Simulation summary

We ran r2SCAN+rVV10//rev-vdW-DF2 on the reaction Zr(CH3)2(Cp)* → Zr(CH3)2* + (Cp)* on Si-terminated ZrSi2(021) (axes c < a < b) (remark: this method puts whole depositions too far uphill) and found that its reaction energy (each species adsorbed separately) is 0.88 eV.

We ran RPBE//rev-vdW-DF2 on the reaction HI* + O* → OH* + I* on Al-terminated D023-ZrAl3(110) (remark: not checked against measurements) and found that its reaction energy (each species adsorbed separately) is -1.53 eV.

We ran r2SCAN+rVV10//rev-vdW-DF2 on N2H4* → 2 NH2* on Br-precovered Mo(321) (6.3 Br/nm²) (supercell area of 1.11 nm²) (remark: not checked against measurements) and found that its reaction energy (each species adsorbed separately) is -2.96 eV.

When the elementary step Co(CH2CHCH2)(CO)2* → Co(CO)2* + CH2CHCH2* on CoSi2(110) with mixed Co/Si termination is calculated with rev-vdW-DF2 (remark: this method puts whole depositions too far uphill), the reaction energy (each species adsorbed separately) is -0.23 eV.

When the etch step (*Ge)(*GeH)2GeH + Br2(g) → (*GeH)2GeHBr + *GeBr (Br2 breaking the Ge-Ge back bond) on Ge(110) with a monolayer of H (one on each outermost Ge atom) (cell area 1.36 nm²) is calculated with RPBE//r2SCAN+rVV10 (remark: not checked against measurements), the reaction energy (from the separated reactants to the product) is -0.80 eV.

We ran rev-vdW-DF2//r2SCAN+rVV10 on the ligand transfer F* + SiCl(CH3)3 → Cl* + SiF(CH3)3, which hands Cl to a top Li atom (originally bonded to 5 F) on LiF (100) (1.18 nm² supercell) (remark: not checked against measurements; the product has a lower form) and found that its reaction energy (from the separated reactants to the separated products) is 1.46 eV and its desorption energy of the gaseous product is 0.95 eV.

We ran rev-vdW-DF2 on CF_ads → C_ads + F_ads on Ru(0001) (C precoverage = 3.9 nm⁻²) (supercell area of 1.02 nm²) (remark: not checked against measurements; the layer rearranges into a higher form than its reference, and a lower one may exist; the search may have missed a lower arrangement of the layer) and found that its reaction energy (each species adsorbed separately) is 0.32 eV.

When the reaction O-AlMe(OiPr)* + H2O → O-AlMe(OH)* + iPrOH (co-reactant's ligand exchange; following O-H* + AlMe2(OiPr) → O-AlMe(OiPr)* + CH4; the grafted Al is bonded to one O and one OH of the surface) on α-cristobalite SiO2(101) with 4.9 single silanols per nm² (1.63 nm² cell) is calculated with HSE06-D3(BJ)//r2SCAN+rVV10 with a ωB97M-V cluster correction (remark: not checked against measurements), the reaction energy (from the separated reactants to the separated products) is 0.54 eV, the reaction energy (from the separated reactants to the adsorbed products, before desorption) is -0.70 eV and the desorption energy of the gaseous product is 1.24 eV.

When AlH(CH3)2(ads) → AlH(CH3)(ads) + CH3(ads) on RuAl(100) (Al termination, Al precoverage 14.9 nm⁻²) (supercell area of 1.07 nm²) is calculated with RPBE//rev-vdW-DF2 (remark: this method puts whole depositions too far uphill; the layer is metastable), the reaction energy (each species adsorbed separately) is 0.05 eV.

When the reaction Al(CH3)2Cl2* → Al(CH3)2Cl* + Cl* on Al/Cu-terminated η2-CuAl(001) (axes b < c < a) is calculated with RPBE//rev-vdW-DF2 (remark: this method puts whole depositions too far uphill), the reaction energy (each species adsorbed separately) is -0.13 eV.

We ran rev-vdW-DF2//r2SCAN+rVV10 on the etch step (*Ge)2(*SiH)Ge• + Cl2(g) → (*Ge)2(*SiH)GeCl + Cl(g) (the dangling bond taking Cl from Cl2) on H/Si0.5Ge0.5(100)-(2×1) at a coverage of one H on each dimer atom (cell area 1.22 nm²) (remark: not checked against measurements; one random arrangement of the alloy; other bonds change too; without the halogen atom's spin-orbit coupling) and found that its reaction energy (from the separated reactants to the separated products) is -0.96 eV and its reaction energy (from the separated reactants to the adsorbed products, before desorption) is -2.75 eV.

We ran RPBE//r2SCAN+rVV10 on the reaction GaCl(g) + NH2* → NH(GaHCl)* (insertion in a surface bond) at a surface In atom on H-passivated InN(0001), except at the reaction site (75% H coverage of the top-layer atoms, H bonded to a neighbouring In, lateral cell area 1.30 nm²) (remark: not checked against measurements; other bonds change too; the surface rearranged as it relaxed) and found that its reaction energy (from the separated reactants to the product) is -0.13 eV.

When the reaction Mo(N(CH3)2)4* + H* → Mo(N(CH3)2)3* + HN(CH3)2* on Si-terminated tetragonal MoSi2(112) is calculated with optB88-vdW//rev-vdW-DF2 (remark: this method puts whole depositions too far uphill), the reaction energy (each species adsorbed separately) is -1.88 eV.

We ran RPBE//r2SCAN+rVV10 on the reaction NH2* + H2O2 → OOH* + NH3 (surface group's replacement) on (10-10)-oriented AlN functionalized with a single NH2 at every surface Al site and a single H at every surface N site (cell area 0.93 nm²) (remark: not checked against measurements; other bonds change too) and found that its reaction energy (from the separated reactants to the separated products) is -0.68 eV and its reaction energy (from the separated reactants to the adsorbed products, before desorption) is 0.79 eV.

When the SiH3CH3* → CH3* + SiH3* step on Si-terminated C54 TiSi2(111) at a CH3CH(CH3)O pre-coverage of 4.4 nm⁻² (supercell area of 1.36 nm²) is calculated with optB88-vdW//rev-vdW-DF2 (remark: not checked against measurements; the surface itself rearranges; the layer rearranges into a lower form than its reference; an adsorbed state may be short-lived; the layer rearranges into a higher form than its reference, and a lower one may exist; the layer has a lower arrangement that the search missed; the search may have missed a lower arrangement of the layer), the reaction energy (each species adsorbed separately) is 1.01 eV.

We ran optB88-vdW//rev-vdW-DF2 on the OH* → H* + O* elementary step on the (112) facet of tetragonal WSi2 (Si termination, 14.5 O/nm² precoverage) (supercell area of 1.24 nm²) (remark: not checked against measurements; the surface itself rearranges; the layer rearranges into a higher form than its reference, and a lower one may exist; the layer rearranges into a lower form than its reference; the layer has a lower arrangement that the search missed; may include a further rebuilding of the surface) and found that its reaction energy (each species adsorbed separately) is 0.05 eV.

When the reaction Si-O + H2S → Si-SH + H-O of one molecule with one Si-O bond in amorphous phase of HfSiO4 (single typical site, bond length 1.65 Å, target Si coordination: 4 O, leaving O coordination: 1 Si and 2 Hf, angles to the bond at O: 95°, 127°) is calculated with PBE0-D3(BJ) on r2SCAN+rVV10 geometries (remark: the same calculation in r2SCAN+rVV10 missed its lab check on reaction energies; a learned potential made the glass; other bonds change too; the search is unsure in glasses with a metal; the molecule splits at another bond first), the reaction energy (from the free gas and the empty glass, negative if favourable) is 1.55 eV.

We ran PBE0-D3(BJ) on r2SCAN+rVV10 geometries on the reaction Si-O + H2S → Si-SH + H-O of one molecule with one Si-O bond in amorphous phase of Si2N2O (averaged over 3 representative bonds) (remark: the same calculation in r2SCAN+rVV10 missed its lab check on reaction energies; a learned potential made the glass; at some sites the attacked bond doesn't fully break) and found that its reaction energy (from the free gas and the empty glass, negative if favourable) is 2.29 eV.

When the reaction Be (adatom) + Ga (top layer) → Be (top layer) + Ga (adatom) (an adatom's exchange into the top layer) on bare GaP(110) surface (1.25 nm² supercell) is calculated with r2SCAN+rVV10 (remark: not checked against measurements), the reaction energy is -1.28 eV.

We ran rev-vdW-DF2 on the reaction TiCp2(NH)* → TiCp(NH)* + (Cp)* on N/Ti-terminated TiN(100) (remark: this method puts whole depositions too far uphill) and found that its reaction energy (each species adsorbed separately) is 0.21 eV.

When CH3CH2OH* → CH3CH2O* + H* on Ir(111) with 2.5 nm⁻² of preadsorbed N,N'-dimethylacetamidinate (1.61 nm² cell, Me-amd: N,N'-dimethylacetamidinate) is calculated with r2SCAN+rVV10//rev-vdW-DF2 (remark: not checked against measurements), the reaction energy (each species adsorbed separately) is 0.04 eV.

We ran RPBE//rev-vdW-DF2 on the decomposition of SiH3CH3* to CH3* + SiH3* on Si-covered Ru/Si-terminated RuSi(110) (CsCl structure type) at 14.4 Si/nm² (supercell area of 0.97 nm²) (remark: not checked against measurements; the surface itself rearranges; the layer rearranges into a higher form than its reference, and a lower one may exist) and found that its reaction energy (each species adsorbed separately) is -0.49 eV.

We ran r2SCAN+rVV10 on the reaction ZnEt* → Zn* + Et* (further dissociation; following ZnEt2 → ZnEt* + Et*; the grafted Zn is bonded to three Ta of the surface) on Ta(110) clean surface (1.23 nm² supercell) (remark: not checked against measurements) and found that its reaction energy is -0.44 eV and its reaction energy (to the product, at the best site found) is -0.78 eV.

When the transfer of one nitrogen atom from adsorbed MoNBr2 to the Mo/N-terminated β-Mo2N(001) surface to leave adsorbed MoBr2 is calculated with r2SCAN+rVV10//rev-vdW-DF2 (remark: this method puts whole depositions too far uphill), the reaction energy (each species adsorbed separately) is -0.02 eV.